carbon diffusion along the CSL heterointerface of Ru(0001) and Ti-terminated TiN(111) (16:13 supercell match, relative rotation 13.9°, with the strain (0.3% and 0.3%) applied to TiN) was studied in r2SCAN (remark: this method missed its lab check; an idealized interface), where its diffusion barrier of interstitial C along [2-1-10] equals 2.56 eV and its diffusion barrier of interstitial C along [01-10] equals 2.56 eV.